Computed values

ωB97M-V/SMD//B3LYP-D4 run on the aqueous cleavage of the Ti-O bond of Ti(OH)2F-OTi(OH)3 (a cluster model of TiO2) by HF with H3O⁺, 3 further explicit waters, etchant at 1 mol/L, its parts already together, a path on which the metal first binds the new group (remark: this method missed its lab check; includes the metal's uptake of water; the metal may hold too few waters; forms with a further bridge, which can be much lower, were left out) finished: relative electronic energy of the pre-reactive complex (separated reactants set to zero) = -90.6 kJ mol⁻¹, Eel(INT1, bond intact, new non-water group on the metal) − Eel(separated reactants) = -157.5 kJ mol⁻¹, relative electronic energy of TS2 (H transfer, separated reactants as zero) = -112.2 kJ mol⁻¹, relative electronic energy of intermediate 2 with the bond uncleaved and a new ligand other than water at the metal center (separated reactants = 0) = -127.2 kJ mol⁻¹, relative electronic energy of TS3 (Ti-O scission, separated reactants set to zero) = -91.3 kJ mol⁻¹, Eel(product complex) − Eel(separated reactants) = -118.9 kJ mol⁻¹